| formula | symmetry | system | theory | electron affinity χ [eV] |
|---|---|---|---|---|
| ordered AlP0.5Sb0.5 | R3m | (11-20) facet, 4.1 Å thick layer | DFT (PBE) | 3.66 |